Computed values

Crystal, Symmetry, Case, measured, Theory, Remark, Result
Co1 Ni2 Pt1 Si4, I4mm, -2.4% (001) biaxial strain, -, r2SCAN, -, strain perpendicular to the (001) plane 2.458 %
La3Cu2Sn4, C2/m, -1% biaxial strain in the (100) plane, -, r2SCAN, -, longest La–neighbour distance in the first coordination sphere 3.650 angstrom; strain perpendicular to the (100) plane 0.828 %
Ca1 Cr1 O2, P4/mmm, -, -, PBEsol, not the ground state, net magnetic moment μ 0.65 μB per atom
Gd2S3-type Y2O3, -, -, Y2O3 (Ia-3): band gap 5.7 eV, r2SCAN, -, calculated E_gap 3.30 eV
F5 Pb2 Rb1, I4/mmm, -, -, rev-vdW-DF2, without LO-TO splitting, maximum zone-center phonon frequency (no LO-TO splitting) 345 1/cm
Au2 Ga1 Mn1, Fm-3m, -, -, PBEsol+DMFT, -, calculated E_gap 0.00 eV
La3 Mg1 S1, Pmmm, -, -, optB86b-vdW, -, volume 32.1 Å^3/atom
N5 Ta3 V1, Cm, -, -, r2SCAN, -, electronic density of states near the Fermi level (within about 0.2 eV) 0.263 states/eV per atom